First-principles data

extra oxygen atom in an interstitial position near the SiO2/SiC(11-20) boundary (4H polytype), 1.7 Å into the 4H-SiC from interface 2, bonded to 3 Si at charge +2, bonded to 1 C + 1 Si at charge -2 by hybrid DFT (HSE06) (remark: one site in one model; this method missed its lab check) → isotropic part of the C-13 hyperfine tensor on the atom with the most spin, charge state -1 68.8 MHz